| Crystal | Symmetry | System | Method | Remark | Result | lab value |
|---|---|---|---|---|---|---|
| Al | Fm-3m | (311) surface, thickness t = 3.6 Å | LDA | - | work function Φ 4.31 eV | Al (fcc, Fm-3m): work function 4.19 eV |
| AgBaAs | P63/mmc | magnesium dopant on a silver site, on 1 of 8 sublattice sites | PBE | - | a-axis length 4.654 angstrom; c-axis length 9.173 angstrom; mean dopant–neighbour distance over the 3 closest atoms 2.652 angstrom; per-atom volume change ΔV/V_0 0.624 % | - |
| Sn2SiGeO8 | Immm | - | LDA | doubtful: it includes the strain energy of another functional's geometry | enthalpy of mixing ΔH_mix from the Cmmm end members SnGeO4 and SnSiO4 3.184 meV/atom | - |
| ordered Sn0.0625Ge0.1875Si0.75 | P1 | neutral copper interstitial, 32-atom supercell, elemental reference states | MACE-MPA-0 (machine-learned potential) | - | formation energy 1.06 eV | - |
| HgHfO3 | R32 | - | PBE | - | calculated bandgap 0.41 eV | - |
| Zr2S2SeTe | Pm | - | PBE+D3(BJ) | - | incompressibility 33 GPa | - |
| Al2PdAg | Fm-3m | neutral aluminum vacancy, 32-site supercell | AM05 | - | average DOS within approximately ±0.4 eV of the Fermi level 0.249 states/eV per atom | - |
| L21 Co2MnGe | - | nickel dopant on a cobalt site, dopant: Ni, 12.5% | PBE | doubtful: the average over energy may be far from the value at the Fermi level itself, and can even change the other way | spin polarization ratio near the Fermi energy 35.93 % | - |